Simulation summary

## VTe2, sheet
LDA results
remark: doubtful
work function: 4.88 eV